Formula, Space group, Case, Functional, ρλ figure of merit for basal-plane transport [10⁻¹⁶ Ω m²], ρλ product along [001] [10⁻¹⁶ Ω m²]
β-brass (CuZn), Pm-3m, under biaxial strain of +1% in the (111) plane, r²SCAN, 7.098, 7.037